Simulation summary

crystal & system & functional & remark & lg(D$_{0}$ / cm² s⁻¹), charge state +2, Arrhenius fit over 100–400 °C \\
\hline
an O vacancy in amorphous In-Ga oxide (In:Ga = 1:2) & 180-atom sample no. 1 & HSE06 + transition-state theory with r2SCAN prefactors & a learned potential made the glass; not checked against measurements; a lower path may be missing & 0.0 \\